crystal; space group; system; method; remark; result
Cr3Si; Pm-3n; -; HSE06; -; density of electronic states g(E) within roughly 0.4 eV on either side of the Fermi level 0.476 states/eV per atom
MgPd2Cu; I4/mmm; Au atom occupying a Pd lattice site (site 1 of 2), 1 in every 16 substituted; HSE06; -; density of electronic states g(E) within roughly 0.4 eV on either side of the Fermi level 0.197 states/eV per atom
In5Se6; C2/m; Cl atom occupying a Se lattice site (site 2 of 2), x_Cl = 16.7%; PBEsol; -; density of electronic states g(E) within roughly 0.4 eV on either side of the Fermi level 0.119 states/eV per atom
Ca3Mg2Al; P2/m; neutral Mg vacancy (next to 8 Ca and 6 Mg), 48 atoms/cell; PBEsol; -; density of electronic states g(E) within roughly 0.4 eV on either side of the Fermi level 0.712 states/eV per atom
Ba8Sr2Ca; P-1; -; PBEsol; -; density of electronic states g(E) within roughly 0.4 eV on either side of the Fermi level 1.438 states/eV per atom
WPd3; I4/mmm; Li atom occupying a Pd lattice site (site 2 of 2), x_Li = 16.7%; rMS-RPBEl; -; density of electronic states g(E) within roughly 0.4 eV on either side of the Fermi level 0.714 states/eV per atom
Ru4Zn2GaGe; P4/mmm; neutral Ga vacancy, 32 atoms/cell; PBEsol; -; density of electronic states g(E) within roughly 0.4 eV on either side of the Fermi level 1.094 states/eV per atom
BaSrAg2Zn2; P-3m1; -; optB88-vdW; -; density of electronic states g(E) within roughly 0.4 eV on either side of the Fermi level 0.669 states/eV per atom
Mo2CrRuN4; P-3m1; -; r2SCAN; -; density of electronic states g(E) within roughly 0.4 eV on either side of the Fermi level 0.666 states/eV per atom
Co6Al5Ge; Cmmm; -; BEEF-vdW; -; "density of electronic states g(E) within roughly 0.4 eV on either side of the Fermi level 0.499 states/eV per atom; spin polarisation near the Fermi level 29.38 %; maximum local spin moment 0.333 μB"
L12 Fe3Ga; Pm-3m; Be atom occupying a Fe lattice site, x_Be = 4.17%; r2SCAN; -; "density of electronic states g(E) within roughly 0.4 eV on either side of the Fermi level 0.430 states/eV per atom; spin polarisation near the Fermi level -37.13 %; net spin magnetisation per cell 54.42 μB; maximum local spin moment 2.545 μB"
A15 Cr3Ir; -; Sn atom occupying an Ir lattice site, x_Sn = 12.5%; HSE06; -; density of electronic states g(E) within roughly 0.4 eV on either side of the Fermi level 0.754 states/eV per atom
Sc9ZrAl2; P4/mmm; In atom occupying an Al lattice site, 1 in every 4 substituted; HSE06; -; density of electronic states g(E) within roughly 0.4 eV on either side of the Fermi level 0.936 states/eV per atom
ScPtGaAl; Cmc2_1; Ge atom occupying an Al lattice site, 1 in every 8 substituted; HSE06; -; density of electronic states g(E) within roughly 0.4 eV on either side of the Fermi level 0.266 states/eV per atom
LaHf2Pd9; P4/mmm; Ti atom occupying a Hf lattice site, 1 in every 4 substituted; r2SCAN; -; density of electronic states g(E) within roughly 0.4 eV on either side of the Fermi level 0.157 states/eV per atom
FeCo23Ni6Cu6; P31m; -; v2-sregTM; -; "density of electronic states g(E) within roughly 0.4 eV on either side of the Fermi level 0.824 states/eV per atom; spin polarisation near the Fermi level -62.35 %; maximum local spin moment 2.575 μB"
Fe2GeSi; P4/mmm; -; LDA; doubtful: the average over energy may be far from the value at the Fermi level itself, and can even change the other way; density of electronic states g(E) within roughly 0.4 eV on either side of the Fermi level 0.527 states/eV per atom
TaRhCo4; F-43m; Mo substituting for Ta, 1 in 4; PBEsol; -; "density of electronic states g(E) within roughly 0.4 eV on either side of the Fermi level 1.373 states/eV per atom; spin polarisation near the Fermi level -49.16 %; net spin magnetisation per cell 21.29 μB; maximum local spin moment 1.334 μB"
WPt2Ni2; C2/m; -; PBEsol; -; density of electronic states g(E) within roughly 0.4 eV on either side of the Fermi level 0.886 states/eV per atom
Sc4PdAu2Ga; R-3m; -; rev-vdW-DF2; -; density of electronic states g(E) within roughly 0.4 eV on either side of the Fermi level 0.779 states/eV per atom
ScCoBN; P4/nmm; In atom occupying a Sc lattice site, 1 in every 8 substituted; HSE06; -; density of electronic states g(E) within roughly 0.4 eV on either side of the Fermi level 0.116 states/eV per atom
LaIr2B2N; I4/mmm; -; rev-vdW-DF2; -; density of electronic states g(E) within roughly 0.4 eV on either side of the Fermi level 0.187 states/eV per atom
ZrI2Cl; Ama2; Hf atom occupying a Zr lattice site, 1 in every 8 substituted; optB88-vdW; -; density of electronic states g(E) within roughly 0.4 eV on either side of the Fermi level 0.602 states/eV per atom
ZrPdTe4; P-3m1; neutral Te-on-Zr antisite, 24 atoms/cell; rMGGAC; -; density of electronic states g(E) within roughly 0.4 eV on either side of the Fermi level 0.355 states/eV per atom